First-principles data

* tetragonal Sc3AuIn2 (space group P4/mmm): HSE06 (remark: doubtful: it relaxed to a cell whose proportions differ from the given one's by over 8%) elastic constant C33 98.24 GPa, elastic constant C44 55.96 GPa, ν_H 0.301, polycrystalline longitudinal sound velocity 4.250 km/s, transverse sound velocity v_t of the polycrystalline aggregate 2.267 km/s, Debye temperature from elastic constants 270.6 K
* tetragonal Ca3W2N6 (space group I4/mmm): PBEsol elastic constant C33 211.2 GPa, elastic constant C44 51.14 GPa, ν_H 0.297, polycrystalline longitudinal sound velocity 6.140 km/s, transverse sound velocity v_t of the polycrystalline aggregate 3.300 km/s, Debye temperature from elastic constants 462.9 K
* tetragonal SrLi2Te2 (space group I4/mmm): PBEsol elastic constant C33 69.59 GPa, elastic constant C44 5.89 GPa, ν_H 0.328, polycrystalline longitudinal sound velocity 3.354 km/s, transverse sound velocity v_t of the polycrystalline aggregate 1.696 km/s, Debye temperature from elastic constants 191.3 K
* SrNbIr2Al (space group I-4m2): PBEsol elastic constant C33 198.9 GPa, elastic constant C44 36.21 GPa, ħω_p (directional average) 3.171 eV, ħω_p,ab 3.224 eV, c-axis Drude plasma frequency 3.060 eV, ⟨ρλ⟩ (orientational average) 16.36 10⁻¹⁶ Ω m²
* tetragonal LaTiAu2Ga (space group I-4m2): HISS elastic constant C33 133.2 GPa, elastic constant C44 48.53 GPa, ν_H 0.354, polycrystalline longitudinal sound velocity 3.812 km/s, transverse sound velocity v_t of the polycrystalline aggregate 1.810 km/s, Debye temperature from elastic constants 218.7 K
* rhombohedral BiScF6 (space group R-3): PBEsol elastic constant C33 34.32 GPa, elastic constant C44 18.04 GPa, ν_H -0.068, polycrystalline longitudinal sound velocity 2.568 km/s, transverse sound velocity v_t of the polycrystalline aggregate 1.872 km/s, Debye temperature from elastic constants 225.4 K
* tetragonal In2SnF4 (space group I4/mmm): LDA elastic constant C33 52.33 GPa, elastic constant C44 22.46 GPa, ν_H 0.308
* CaAg2In (space group P4/mmm): PBEsol elastic constant C33 74.34 GPa, elastic constant C44 26.68 GPa, ħω_p (directional average) 6.997 eV, ħω_p,ab 6.357 eV, c-axis Drude plasma frequency 8.126 eV, ⟨ρλ⟩ (orientational average) 9.932 10⁻¹⁶ Ω m²
* trigonal PbSi2CGe2 (space group P3m1): HSE06 elastic constant C33 195.8 GPa, elastic constant C44 50.69 GPa, ν_H 0.213, polycrystalline longitudinal sound velocity 5.372 km/s, transverse sound velocity v_t of the polycrystalline aggregate 3.244 km/s, Debye temperature from elastic constants 391.7 K
* TaTi2AlB (space group P4/mmm): PBEsol elastic constant C33 382.3 GPa, elastic constant C44 69.83 GPa, ν_H 0.244, polycrystalline longitudinal sound velocity 6.479 km/s, transverse sound velocity v_t of the polycrystalline aggregate 3.769 km/s, Debye temperature from elastic constants 501.0 K
* tetragonal VCo3Ga2 (space group P4/mmm): PBEsol elastic constant C33 282.5 GPa, elastic constant C44 133.0 GPa, ν_H 0.305, polycrystalline longitudinal sound velocity 6.218 km/s, transverse sound velocity v_t of the polycrystalline aggregate 3.291 km/s, Debye temperature from elastic constants 486.5 K
* tetragonal Cs2CdCl2Br2 (space group I4/mmm): WC elastic constant C33 29.13 GPa, elastic constant C44 2.57 GPa, ν_H 0.329, polycrystalline longitudinal sound velocity 2.521 km/s, transverse sound velocity v_t of the polycrystalline aggregate 1.272 km/s, Debye temperature from elastic constants 129.7 K
* trigonal Ca2CdI6 (space group P-31m): LDA elastic constant C33 21.98 GPa, elastic constant C44 5.69 GPa, ν_H 0.285
* La4IrZn3 (space group P4/mmm): HSE06 elastic constant C33 87.56 GPa, elastic constant C44 21.96 GPa, ν_H 0.316, polycrystalline longitudinal sound velocity 3.470 km/s, transverse sound velocity v_t of the polycrystalline aggregate 1.799 km/s, Debye temperature from elastic constants 203.1 K
* BaMgGaSn2 (space group I-4m2): PBEsol elastic constant C33 56.79 GPa, elastic constant C44 7.04 GPa, ν_H 0.384, polycrystalline longitudinal sound velocity 3.135 km/s, transverse sound velocity v_t of the polycrystalline aggregate 1.361 km/s, Debye temperature from elastic constants 151.2 K
* trigonal Mo3SnS7Te (space group P3m1): HSE06+D3(BJ) elastic constant C33 75.40 GPa, elastic constant C44 10.14 GPa, ν_H 0.274